First-principles data

Formula  Symmetry  Method  Result
trigonal Zn2Rh3Ge  No. 164  r²SCAN  mean Bader basin volume (Rh) 15.8 Å³; mean Bader basin volume (Zn) 10.2 Å³; mean Bader basin volume (Ge) 12.3 Å³
NiPt4Cu3  I4/mmm  r²SCAN  mean Bader basin volume (Ni) 9.9 Å³; mean Bader basin volume (Pt) 16.8 Å³; mean Bader basin volume (Cu) 10.0 Å³
rhombohedral Pt3Mg2Ge  No. 166  r²SCAN  mean Bader basin volume (Mg) 6.2 Å³; mean Bader basin volume (Pt) 24.3 Å³; mean Bader basin volume (Ge) 14.2 Å³
monoclinic C15H8N2OS  No. 4  r²SCAN+rVV10  mean Bader basin volume (C) 10.1 Å³; mean Bader basin volume (H) 6.4 Å³; mean Bader basin volume (O) 19.7 Å³; mean Bader basin volume (N) 19.0 Å³; mean Bader basin volume (S) 22.8 Å³
rhombohedral Ga3KRb2F12  No. 166  r²SCAN  mean Bader basin volume (Rb) 28.2 Å³; mean Bader basin volume (K) 18.1 Å³; mean Bader basin volume (Ga) 6.5 Å³; mean Bader basin volume (F) 15.1 Å³
Ni2RhPt  P4/mmm  r²SCAN  mean Bader basin volume (Ni) 10.2 Å³; mean Bader basin volume (Rh) 14.6 Å³; mean Bader basin volume (Pt) 16.2 Å³
Hf4SnGe  P4/mcc  r²SCAN  mean Bader basin volume (Hf) 19.0 Å³; mean Bader basin volume (Sn) 25.6 Å³; mean Bader basin volume (Ge) 22.1 Å³
triclinic ZrAg2Se3  No. 1  r²SCAN  mean Bader basin volume (Ag) 19.8 Å³; mean Bader basin volume (Zr) 13.7 Å³; mean Bader basin volume (Se) 28.3 Å³
monoclinic Ir2Ti  No. 12  r²SCAN  mean Bader basin volume (Ti) 8.6 Å³; mean Bader basin volume (Ir) 17.5 Å³
cubic Ca8N4Se  No. 216  r²SCAN  mean Bader basin volume (Ca) 16.2 Å³; mean Bader basin volume (N) 24.7 Å³; mean Bader basin volume (Se) 46.7 Å³
monoclinic Eu2MgB2O6  No. 12  r²SCAN  mean Bader basin volume (Eu) 17.1 Å³; mean Bader basin volume (Mg) 4.6 Å³; mean Bader basin volume (B) 1.5 Å³; mean Bader basin volume (O) 13.7 Å³
orthorhombic ZnZr2Si  No. 38  r²SCAN  mean Bader basin volume (Zr) 16.0 Å³; mean Bader basin volume (Zn) 19.2 Å³; mean Bader basin volume (Si) 22.4 Å³